{"formula": "the reaction MoO2I2(g) + 2 SiH4(g) → Mo(s) + 2 SiO(g) + 3 H2(g) + 2 HI(g)", "xc": "CCSD(T) with measured sublimation enthalpies", "Δ_rH(298 K) [eV]": 1.99}
{"formula": "reaction Ru(dmpd)2(g) + 7 N2H4(g) → Ru(s) + 14 HCN(g) + 18 H2(g)", "case": "dmpd: 2,4-dimethylpentadienyl", "xc": "ωB97M(2) with measured sublimation enthalpies", "remark": "the same calculation in ωB97M-V missed its lab check", "Δ_rH(298 K) [eV]": 11.72}
{"formula": "reaction Ir(EtCp)(cod)(g) + 9/4 CH3OH(g) → Ir(s) + 15/2 C2H4(g) + 9/4 CO(g)", "case": "cod: 1,5-cyclooctadiene", "xc": "CCSD(T) with measured sublimation enthalpies", "Δ_rH(298 K) [eV]": 4.73}